First-principles data

Crystal, Space group, System, Method, Remark, Result
reaction Ru(Me-amd)2(CO)2* → Ru(CH3NC(CH3)NCH2)(Me-amd)(CO)2* + H* on Al-terminated RuAl(100) precovered with 1.9 Me-amd per nm², -, "1.61 nm² cell, Me-amd: N,N'-dimethylacetamidinate", RPBE//rev-vdW-DF2, it binds differently on the clean surface, difference in gas-referenced transition-state energy between the covered and clean surfaces (covered − clean) 1.20 eV
Cl replacing Sc at the coincidence-site interface joining the (111) face of Al3Sc to the N-terminated (000-1) face of wurtzite AlN, -, "solute coverage 1 atom per 1.16 nm², 4:13 coincidence cell, 13.9° rotation, AlN strained 3.2% and 3.2%", r2SCAN, "not checked against measurements; an idealized interface, with no sites tried inside the AlN; the solute relaxes over 1 Å off that site", solute segregation energy to the energetically preferred site from a substitutional site in bulk Al3Sc (negative if bound) -3.06 eV
aqueous [Cr(C3H4N2)2(H2O)4]³⁺, -, "octahedral, quartet, ligand bound by 2 ring N, protonated at ring N ×2; ligand, in any protonation state: imidazole", ωB97M-V/SMD//B3LYP-D4 with no outer waters, -, q_IAO(Cr) 1.53 e; mean intrinsic atomic orbital charge per imidazole ligand 0.32 e; average H2O ligand charge (IAO) 0.21 e; maximum hydrogen IAO charge 0.453 e; net spin population (α − β) on Cr 2.98
the gas-phase abstraction Ni(Me-amd)2 + H → Ni(CH3NC(CH2)NCH3)(Me-amd) + H2, -, "Me-amd: N,N'-dimethylacetamidinate", ωB97M-V//ωB97X-D3(BJ), -, κ_Eck at 100 °C for the highest-lying TS 4.9; κ_Eck at 200 °C for the highest-lying TS 2.6; κ_Eck at 300 °C for the highest-lying TS 1.9; κ_Eck at 400 °C for the highest-lying TS 1.6
C, Fd-3m, "B on C's site next to Sn on C's site, in its lowest form at each charge", DD-r2SCAN, the pair may not be bound, "min eig(P_ij), elastic dipole tensor, q = -1, E_F − E_VBM = 0 (positive for expansion) 53.4 eV; elastic dipole tensor, middle principal component, q = -1, E_F at VBM, positive if the defect expands the lattice 53.4 eV; elastic dipole tensor, max. principal value (q = -1, E_F at VBM, > 0 for expansion) 54.3 eV"
HfO2/Si(001), -, Si atom (bonded to 1 N at 1.83 Å and 3 Si at 2.34 to 2.47 Å; bonded to the added N; 1.7 Å into the Si from the interface) at a Si dangling bond (backed by three Si) with N in place of the Si (charge 0; 1.0 Å into the Si from the interface) in a stack, r2SCAN ΔSCF on HSE06 geometries, atoms' shifts narrowly missed their lab check; one small model of the interface; the frozen core made Si's shifts 12% too large in test molecules, Si 2p core-level shift relative to the same atom in the defect-free structure 0.93 eV
aqueous Si–O cleavage of Si(OH)F2-OH by the H3PO4/H3O⁺ pair, -, associative route in 1 M pre-associated etchant with 3 extra explicit solvent waters, r2SCAN-D4/SMD//B3LYP-D4, this method missed its lab check; the change with temperature is unreliable, per-bond log10 TST rate (rate in s⁻¹) for 1 M preassociated etchant at T = 80 °C 4.7; per-bond log10 TST rate (rate in s⁻¹) for 1 M preassociated etchant at T = 160 °C 4.4
"initially bare amorphous HfO2, then modified (O replaced by 2 F: 10.0 per nm²)", -, "recoil ejection of HfF from the surface, kick along the outward normal to the group HfF as a whole with ligands that it shared with its neighbours, which has 5 Hf-O, 2 Hf-F and 1 F-Hf bonds to the surface and whose Hf lies 3.97 Å below the highest atom, 1.19 nm² cell at 0 K", HSE06 on r2SCAN geometries, not checked against measurements; a learned potential made the glass, frozen-geometry removal energy E_rem of neutral HfF 20.78 eV
"hydroxylated α-cristobalite SiO2(101) (single silanols, 4.9 OH/nm²)", -, "reaction Y-O-H* + InMe3 → Y-O-InMe2* + CH4 (next cycle's ligand exchange; following O-H* + YCp3 → O-Y(C5H5)2* + CpH and then O-Y(C5H5)2* + H2O → O-Y(C5H5)(OH)* + CpH and then O-Y(C5H5)(OH)* + H2O → O-Y(OH)2* + CpH; the grafted Y is bonded to three O and one OH of the surface), A_cell = 1.63 nm²", HSE06-D3(BJ)//r2SCAN+rVV10, "r2SCAN+rVV10 missed its lab check on barriers; a surface group had already gained or lost an atom, unlike in the equation; the reference surface relaxed to a lower form; the starting fragment isn't quite the equation's", "E_act (adsorbed reactants → TS) 1.26 eV; saddle-point energy relative to the reactant asymptote 0.06 eV; reverse activation barrier E_a,r with respect to the adsorbed products 1.18 eV"
amorphous Ga-Zn oxide (Ga:Zn = 1:2), -, "O atom (bonded to 4 Zn; 3.44 Å from the defect) at an O vacancy holding one H (charge +1; as H on metal; the missing O was bonded to 4 Zn; nearest metals Zn at 1.7 Å, Zn at 2.0 Å, Zn at 2.2 Å, Zn at 2.7 Å and Zn at 3.2 Å)", LAK on r2SCAN geometries, such values missed their lab check; a learned potential made the glass, ¹⁷O C_Q 1.69 MHz
Ru, P63/mmc, "randomly placed Mn atoms on Ru sites, 3.1 per 100 lattice sites, begun with parallel moments, atoms at rest, averaged over directions, two spin channels in parallel", PBEsol + Kubo-Greenwood, "the extrapolation to zero broadening is over 20% unsure; spin mixing could raise it; may be somewhat high, as the method gives the perfect crystal a resistivity too; functionals differ widely on it", ρ_0 0.90 μΩ·cm; specific residual resistivity of the defects ρ_0/c 0.29 μΩ cm per % of sites
adsorbate-free Ir(111) surface, -, "ordered monolayer of C6H6O (R-OH → RO* + ½ H2, R = phenyl), 4.49 molecules/nm², 2 per cell", rev-vdW-DF2, this kind of calculation missed its lab check; such tilts were far too large, average tilt of the tails away from the perpendicular to the surface 45 degrees
"N dangling bond (two Si back-bonds) with Se at the N site, near the polar-face Si3N4/GaN interface", -, "2.5 Å deep in a-Si3N4 on N-face GaN (000-1), interface 2", HSE06, one site in one model; this method missed its lab check, "Fermi-contact term A_iso for Se-77, atom of highest spin density, q = +1 228.7 MHz"
"TiO2(001) (anatase, hydroxylated, terminal OH at 4.7 nm⁻²)", -, "surface O atom (bonded to Ti, and to Ti of the adsorbate; 0.3 Å above the adsorbate-free surface's top heavy atom) beside the adsorbed product of the step O-Ti(OEt)3* + H2O → O-Ti(OH)(OEt)2* + EtOH (earlier: Ti(OEt)4 monomer binds at O-H and loses OEt as EtOH), surface concentration Γ = 0.78 nm⁻²", r2SCAN on r2SCAN+rVV10 geometries, the real surface's full reconstruction is left out; the product may have lower forms, Bader effective charge of oxygen in the ground state -1.06 e; q_Bader(O) with the core hole (hole charge included) -0.69 e
"the second transition state in the aqueous cleavage of the In-O bond of In(OH)2(H2O)-OSn(OH)3 (a cluster model of an oxide of In, Ga, Zn or Sn, such as IGZO or ITO) by H2O2 (keeping its O-O bond)", -, "3 further explicit waters, etchant at 1 mol/L, a path on which the metal first binds the new group; at this point: In-O breaks", B3LYP-D4/C-PCM, -, d(In–O) for the bond to the leaving group 3.032 Å; magnitude of the imaginary frequency ν‡ 48 cm^-1
reaction [Fe(H2O)6]³⁺ + C6H15NO3 ⇌ [Fe(C6H15NO3)(H2O)5]³⁺ + H2O in aqueous solution, -, "ligand, in any protonation state: triethanolamine", PBE0-D3(BJ)/SMD//B3LYP-D4 with no outer waters, the same calculation in ωB97M-V/SMD missed its lab check; the method's mean absolute error on like measurements is 10.0 log units, log10 of the association constant at 25 °C 21.3